Calculated properties

| Crystal | Space group | System | Method | Ionisation energy [eV] |
|---|---|---|---|---|
| monoclinic In$_{2}$AlTe$_{3}$ | C2/m | (2 0 $\bar{1}$) surface plane | r²SCAN+rVV10 | 5.11 |
| rhombohedral AlCr$_{7}$O$_{12}$ | R$\bar{3}$ | (0001) surface plane | r²SCAN+U | 5.65 |
| monoclinic Hg$_{3}$Cd$_{4}$Te$_{6}$I$_{2}$ | Cm | (0 1 0) surface plane | DFT (r2SCAN) | 5.50 |
| orthorhombic Tl$_{2}$CdSe$_{2}$ | Ibam | (0 1 0) surface plane | r²SCAN+rVV10 | 5.13 |
| monoclinic Mn$_{2}$O(PO$_{4}$) | C2/c | (1 0 0) surface plane | DFT (r2SCAN) | 5.16 |
| tetragonal K$_{2}$Cu$_{2}$TiTe$_{4}$ | P4$_{2}$/mcm | (0 0 1) surface plane | DFT (r2SCAN) | 2.42 |
| SnReCl6 | P-31c | (0001) surface | r²SCAN+rVV10 | 6.24 |
| Sb2O3F4 | C2/c | (100) surface | DFT (r2SCAN) | 10.00 |